Calculated properties

Cd$_{4}$SeTe$_{3}$ [Cm, #8]; SCAN (remark: doubtful: it includes the strain energy of another functional's geometry); formation energy from the elements -0.52 eV/atom
Y$_{2}$O$_{3}$ [R$\bar{3}$c, #167]; PBE; formation energy from the elements -3.53 eV/atom [expt.: Y2O3 (Ia-3): formation enthalpy -1905.3 kJ/mol, or -3.9494 eV/atom (298 K)]
SnGeSeTe [Pm, #6]; MACE-MPA-0 (machine-learned potential) (remark: doubtful: it includes the strain energy of another functional's geometry); formation energy from the elements -0.24 eV/atom
ScNbN2O [Cmmm]; r2SCAN; formation energy from the elements -2.06 eV/atom
Si$_{5}$CGe$_{4}$ [I$\bar{4}$m2, #119]; r2SCAN (remark: doubtful: it includes the strain energy of another functional's geometry); formation energy from the elements 0.22 eV/atom
ZnSiO3 [C2/m]; PBEsol; formation energy from the elements -2.18 eV/atom [expt.: ZnSiO3 (phase not stated): formation enthalpy -1262 kJ/mol]
MoSeTe [P6$_{3}$mc, #186], two-dimensional structure, 1 monolayer; r2SCAN (remark: doubtful: it includes the strain energy of another functional's geometry); formation energy from the elements -0.48 eV/atom
Si$_{2}$SnGe [Pm, #6]; PET-OMAD-S (machine-learned potential); formation energy from the elements 0.08 eV/atom
K$_{2}$Au$_{8}$SnGe$_{3}$ [Fmm2, #42]; PBE; formation energy from the elements -0.15 eV/atom
NaBiS$_{2}$ [I4$_{1}$/amd, #141]; SevenNet-l3i5 (machine-learned potential); formation energy from the elements -0.73 eV/atom
Sb$_{2}$STe$_{2}$ [P2$_{1}$/m, #11]; PBEsol (remark: doubtful: it includes the strain energy of another functional's geometry); formation energy from the elements -0.12 eV/atom
WMoSe$_{4}$ [Pmmn, #59], two-dimensional structure, 1 monolayer; PBE+D3(BJ); formation energy from the elements -0.51 eV/atom
Ga$_{3}$PAsSb [Imm2, #44]; PET-OMat-S+D3(BJ) (machine-learned potential); formation energy from the elements -0.21 eV/atom
Hf$_{2}$ZrTi$_{2}$N$_{5}$ [I4/mmm, #139]; PET-MAD-S 1.6 (machine-learned potential); formation energy from the elements -1.92 eV/atom
PaSO [F-43m]; r2SCAN; formation energy from the elements -2.35 eV/atom
HgSc₃NaAs₄ [P-43m, cubic]; PBE; formation energy from the elements -0.53 eV/atom
BaSrZrTiO$_{6}$ [F$\bar{4}$3m, #216]; LDA (remark: doubtful: it includes the strain energy of another functional's geometry); formation energy from the elements -3.61 eV/atom
Sc$_{3}$In$_{2}$GaN$_{6}$ [C2/m, #12]; r2SCAN; formation energy from the elements -1.03 eV/atom
Pd$_{2}$PtCo$_{3}$O$_{6}$ [C2/m, #12]; LDA; formation energy from the elements -1.19 eV/atom
Cd$_{3}$HgTe$_{4}$ [Cm, #8]; PBEsol; formation energy from the elements -0.31 eV/atom
Ta3WC4 [Pm-3m]; PBEsol; formation energy from the elements -0.45 eV/atom
rock salt BaSe [Fm$\bar{3}$m, #225]; r2SCAN; formation energy from the elements -2.39 eV/atom [expt.: formation enthalpy -364 kJ/mol (cubic)]
ZrMoS$_{4}$ [Pmmn, #59]; LDA (remark: doubtful: it includes the strain energy of another functional's geometry); formation energy from the elements -1.24 eV/atom
TaVTi$_{2}$O$_{8}$ [Immm, #71]; PBE; formation energy from the elements -2.83 eV/atom
Au5CuSn6 [P-3m1]; MACE-MPA-0 (machine-learned potential); formation energy from the elements -0.16 eV/atom
HfHgO$_{3}$ [R32, #155]; PBEsol; formation energy from the elements -2.21 eV/atom
MnCo [P$\bar{6}$m2, #187]; LDA (remark: doubtful: it includes the strain energy of another functional's geometry); formation energy from the elements -0.04 eV/atom
Ta$_{2}$MoC$_{3}$ [C2/m, #12]; LDA; formation energy from the elements -0.42 eV/atom
gamma-GaSe; SevenNet-l3i5+D3(BJ) (machine-learned potential); formation energy from the elements -0.56 eV/atom [expt.: GaSe (phase not stated): formation enthalpy -161.2 kJ/mol, or -0.8354 eV/atom]
Sb4Se3Te3 [C2/m]; r2SCAN+D3(BJ) (remark: doubtful: it includes the strain energy of another functional's geometry); formation energy from the elements -0.17 eV/atom
AuCuSn$_{2}$ [P$\bar{3}$m1, #164]; PET-OMAD-S (machine-learned potential); formation energy from the elements -0.15 eV/atom
Hg2PbSn [Cmmm]; PBEsol; formation energy from the elements 0.00 eV/atom